When tetragonal Co1 Cu1 Ni1 (I4mm, no. 107) is calculated with MACE-MPA-0 (machine-learned potential), the lowest optical phonon at the zone centre (negative if imaginary) is 148.0 cm⁻¹. We ran PET-OMAD-S+D3(BJ) (machine-learned potential) on In3PAsSb (P3m1) and found that its lowest optical phonon at the zone centre (negative if imaginary) is 13.36 cm⁻¹.